1. intermetallic Ta$_{8}$Al (I4/mmm, no. 139): DFT-HSE06 density of states within about 0.4 eV of the Fermi level 0.775 states/eV per atom
2. barium magnesium copper selenide BaMgCuSe$_{3}$ (Cmcm, no. 63): optB88-vdW density of states within about 0.4 eV of the Fermi level 0.654 states/eV per atom